Calculated properties

According to r²SCAN, an ordered Zr₀.₅Ti₀.₅Si₂(001) slab in C2/m (21.7 Å film) has a surface formation energy of 1.5 J/m^2.
At the PET-OMAD-S (machine-learned potential) level, the (110) surface of VAuZn2 in P4/mmm (7.7 Å film) shows a surface formation energy of 1.6 J/m^2.
According to MEAM (force field), a 3C-aluminium nitride(110) slab (4.6 Å film) has a surface formation energy of 1.8 J/m^2.
At the GGA-PBEsol level, a Sc₃RuC₄(100) slab in Immm (8.2 Å film) shows a surface formation energy of 2.3 J/m^2.